Compound & Functional & Remark & Result \\
\hline
Cu(001) in contact with Li$_2$CO$_3$(001) & r2SCAN+rVV10 & this method failed a lab check: a work of adhesion's change between two substrates & work of separation 0.46 J/m²; work of adhesion (at most twice the metal's surface energy) 0.46 J/m²; contact angle 141 degrees \\
C2/m Gd3BiO3(100) on Ibam SiS2(010) & r2SCAN+rVV10 & - & work of separation 0.39 J/m²; shortest distance across 2.94 Å; interface dipole -0.60 eV \\
Fd$\bar{3}$m CoCr$_2$O$_4$(100)/Cmcm SnSe(010) heterojunction & r2SCAN+rVV10 with HSE06 band edges & - & valence offset (film less substrate) -2.14 eV; conduction offset (film less substrate) 1.22 eV \\
C2/c Y$_2$SiO$_5$(10$\bar{1}$) with a P4/mmm TiAlN$_2$(001) [rock salt (100)] overlayer & r2SCAN+rVV10 & - & shortest distance across 1.94 Å; interface dipole -0.89 eV \\
TaTi on amorphous Al2O3 & r2SCAN with HSE06 band edges & a learned potential made the glass; doubtful & hole barrier 4.626 eV \\
I4$_1$/amd Zr$_9$S$_2$(001)/P2/c ScTaO$_4$(010) & r2SCAN+rVV10 with HSE06 band edges & this method failed a lab check: a barrier's change between two metals on one substrate & electron barrier 1.12 eV; hole barrier 4.68 eV \\
GaGeTe/ZrNCl van der Waals heterostructure & HSE06 with r2SCAN's spin-orbit shift & - & calculated lower sheet's gap 2.881 eV; calculated upper sheet's gap 1.585 eV \\
Pnma Ca$_2$GeO$_4$(010)/P4/nmm SrTiN$_2$(001) heterojunction & r2SCAN+rVV10 with HSE06 band edges & - & valence offset (film less substrate) -3.80 eV; conduction offset (film less substrate) -0.27 eV \\